Computed values

beta-Si$_{3}$N$_{4}$, Ge replacing Si paired with an interstitial H atom (Ge$_\text{Si}$–H$_\text{i}$), total magnetic moment 0 μB for q = +1 and 1 μB for q = 0 by r2SCAN meta-GGA (remark: it has rearranged away from the named sites; one charge is never the lowest (negative U); such values missed their lab check) -> Franck–Condon shift d$_{FC}$ in charge state +1, from the geometry of charge state 0 2.99 eV